harmonic transition-state theory on rev-vdW-DF2 predicts that the surface reaction CH2CHCH2_ads → CH2CHCH_ads + H_ads on single-crystal Rh(111) (remark: this method missed its lab check on barriers) has a log10 of the forward rate constant in s⁻¹ (200 °C) of 8.2, a log10 of the forward rate constant in s⁻¹ (300 °C) of 9.0, a log10 of the forward rate constant in s⁻¹ (400 °C) of 9.5 and a log10 of the backward rate constant in s⁻¹ (300 °C, per site at unit coverages) of 8.8.